Simulation summary

With rev-vdW-DF2//r²SCAN+rVV10, we obtain for NF₃ on OH/H-terminated Si(100)-(2×1), one of each per dimer, with the OH groups all on one side of the dimer row (coverage 0.85 per nm², reacted: split into N (on Si) and 3 × F (on Si), 3 F-N bonds opened) (remark: not checked against measurements; other products may be lower) a ΔE_ads, reactive, from the gas phase (exothermic < 0) of -9.83 eV.

Calculations on a Si-for-Hf substitution in monoclinic hafnium(IV) oxide in P2₁/c (charge +1, spin 1/2, about C1 symmetry, nucleus: O with 1 Si at 1.79 Å and 2 Hf at 2.39 to 2.51 Å, 2.19 Å from the atom with the most spin) with hybrid DFT (HSE06) yield a ¹⁷O A-tensor eigenvalue of smallest magnitude of 12.3 MHz, an intermediate-magnitude principal value of the ¹⁷O hyperfine tensor of 12.7 MHz, a largest-magnitude principal value of the ¹⁷O hyperfine tensor of -207 MHz and a core correction A1c to the ¹⁷O Fermi-contact hyperfine coupling of 63.0 MHz.

With DFT (LDA), we obtain for P42/nmc tetragonal Hf₀.₅Zr₀.₅O₂, Mg on 3.12% of cation sites, compensating O vacancies on 1.56% of O sites (fully relaxed, single Zr₁₆Hf₁₅MgO₆₃ SQS) (remark: not checked against measurements; the cell is held, and may deform if free) an average high-frequency dielectric constant ε∞ of 5.34.

With r²SCAN+rVV10, we obtain for PhSH adsorbed on Si0.5Ge0.5(100)-(2×1), with one H on each dimer atom (molecularly adsorbed at 0.82 per nm²) (remark: not checked against measurements; one random arrangement of the alloy) an Ead (negative values indicate attraction to the surface) of -0.42 eV.

With transition-state theory on r²SCAN+rVV10, we obtain for the reaction Si-C + H2 → Si-H + H-C of one molecule with one Si-C bond in organosilicate glass (SiCOH) with CH2 as a quarter of its bridges (modelled as Si32C16O48H32) (at one 1.86 Å bond picked as typical, with the attacked Si bonded to 2 O and 2 C, and the leaving C to 2 H and 2 Si at angles of 107°, 110° and 115° to the bond) (remark: not checked against measurements; the glass is a bond-switching model; other bonds change too; may be several orders of magnitude too high; no tunnelling or back reaction) a log10 of the rate constant in s⁻¹ from the pre-reaction complex at 25 °C of -39.2 and a log₁₀ k_eff (effective rate per bond in s⁻¹, equilibrium with 1 bar gas, 25 °C) of -44.2.

With transition-state theory with Eckart tunneling on ωB97M-V//ωB97X-D3(BJ), we obtain for the gas-phase reaction HN(CH3)2 + Si(OCH3)(OSiH3)3 → Si(OH)(OSiH3)3 + N(CH3)3 (second reactant: a molecular model of a methoxy group; surface modeled: silica) (remark: not checked against measurements) a common logarithm of the high-pressure limiting rate coefficient in cm³ molecule⁻¹ s⁻¹ at 100 °C of -51.0, a common logarithm of the high-pressure limiting rate coefficient in cm³ molecule⁻¹ s⁻¹ at 200 °C of -43.5, a common logarithm of the high-pressure limiting rate coefficient in cm³ molecule⁻¹ s⁻¹ at 300 °C of -38.5 and a common logarithm of the high-pressure limiting rate coefficient in cm³ molecule⁻¹ s⁻¹ at 400 °C of -34.9.

Calculations on Ni_5 on clean Ti-terminated TiN(111) (lowest-energy structure found, unreacted with the surface) with r²SCAN+rVV10 (remark: this method missed its lab check; the program warned about an electronic state; the slab's magnetism may be an artefact) yield an Eb/n relative to isolated adatoms (positive = attractive) of 0.31 eV and an E_detach (one atom to an isolated adatom) of 0.55 eV.

With hybrid DFT (HSE06), we obtain for a Fe-for-Si substitution in 3C-carborundum in F4̄3m (charge state +1, 1 unpaired electron) (remark: from a small supercell, whose images affect the defect strongly) an on-site force constant of Fe along the softest direction of 18.3 eV/Å², a middle eigenvalue of the on-site force-constant matrix of Fe of 18.3 eV/Å² and a Fe self-force constant along the stiffest principal axis of 22.8 eV/Å².